1. GeSi3 (101) (Pna2_1, no. 33): r²SCAN (remark: perhaps lowered by a distortion) E_surf 1.46 J m-2
2. Ir3NiLa2 (11-23) (R-3m, no. 166), spin-paired calculation: r²SCAN E_surf 1.54 J m-2
3. Ga2Al2Sb3As (C2), (210) surface: r²SCAN E_surf 0.63 J m-2
4. CdAu6Y2 (112) (I4/mmm, no. 139): PBEsol E_surf 1.00 J m-2
5. chalcopyrite CdSiAs2 (I-42d), (103) surface: r²SCAN E_surf 0.76 J m-2
6. AgTe3 (02-21) (R-3m, no. 166): r2SCAN+rVV10 E_surf 0.31 J m-2
7. Sn2As3P (Pbam), (010) surface: r²SCAN E_surf 0.07 J m-2
8. LiCr(TeO3)2 (P3), (0001) surface: r2SCAN+U (remark: may be polar) E_surf 0.84 J m-2
9. AgMgGaSe3 (Cm), (010) surface: r²SCAN E_surf 0.34 J m-2
10. KCsSb (10-11) (R-3m, no. 166): r²SCAN E_surf 0.19 J m-2
11. delafossite AgLuO2 (01-12): r²SCAN E_surf 0.84 J m-2
12. Ga2LaN3 (310) (Cmc2_1, no. 36): r²SCAN E_surf 1.35 J m-2
13. Bi4GeO7Te (100) (Pmc2_1, no. 26): r²SCAN E_surf 0.42 J m-2
14. Be2AcLaO5 (010) (Cc, no. 9): r²SCAN E_surf 1.69 J m-2
15. ScAsS (102) (Pnma, no. 62): r²SCAN E_surf 0.76 J m-2
16. Y2Ge2O7 (C2/m), (20-1) surface: r2SCAN+rVV10 E_surf 1.22 J m-2
17. Ga4SnSb3 (I-42m), (102) surface: r²SCAN E_surf 0.56 J m-2
18. Zn3HgSb8 (10-2) (P2_1, no. 4): r²SCAN E_surf 0.33 J m-2
19. WSbI (20-21) (P6_3mc, no. 186): r2SCAN+rVV10 (remark: may be polar) E_surf 0.41 J m-2
20. Bi7La9O16Se8 (113) (Amm2, no. 38): r²SCAN E_surf 0.69 J m-2
21. ZnSb2 (201) (P4_32_12, no. 96): r2SCAN+rVV10 E_surf 0.60 J m-2
22. LiGa2SbTe2 (I-4m2), (116) surface: r2SCAN+rVV10 E_surf 0.49 J m-2
23. Pb2S3 (10-1) (C2/m, no. 12): r2SCAN+rVV10 E_surf 0.34 J m-2
24. PdZnO3 (0001) (R3c, no. 161): r2SCAN+rVV10 (remark: may be polar) E_surf 1.76 J m-2
25. KAu (potassium auride) (Fm-3m, no. 225), (210)-oriented surface: r2SCAN+rVV10 E_surf 0.29 J m-2
26. bismuth ruthenium oxide pyrochlore (331): r²SCAN E_surf 0.94 J m-2
27. CSe2 (carbon diselenide) (Cmce, no. 64), (101)-oriented surface: r2SCAN+rVV10 E_surf 0.14 J m-2
28. GaIn3S4 (0001) (R3m, no. 160): r2SCAN+rVV10 E_surf 0.13 J m-2
29. Be2Sc (10-11) (P6/mmm, no. 191): r²SCAN E_surf 1.36 J m-2
30. Be3ZnTe4 (100) (I-43m, no. 217): r²SCAN E_surf 0.77 J m-2
31. LaSeS (111) (P2_1/c, no. 14): r²SCAN E_surf 0.63 J m-2
32. Nb2Ti (101) (P2_1/m, no. 11): r2SCAN+rVV10 E_surf 2.60 J m-2